Computed values

rev-vdW-DF2 run on rhombohedral PbGeP2 (R3m), at 6 GPa finished: change in volume = -16.13 %